* bare monoclinic HfO2(-111), surface Hf atom (bonded to 6 O, and to N of the adsorbate; 0.8 Å below the adsorbate-free surface's top heavy atom; one of 2 alike) beside intact adsorbed SiH2(NHtBu)2, coverage 0.76 per nm²: r2SCAN ΔSCF on r2SCAN+rVV10 geometries (remark: its lab check passed, but had no case like this; at best metastable, as a reacted form is lower; less sure for a transition metal in a compound) core-level Hf 4f7/2 binding-energy shift (relative to the substrate's own line) -0.04 eV, initial-state part of the Hf 4f7/2 shift (relative to the substrate's own line) -0.08 eV, final-state (screening) part of the Hf 4f7/2 shift (relative to the substrate's own line) 0.04 eV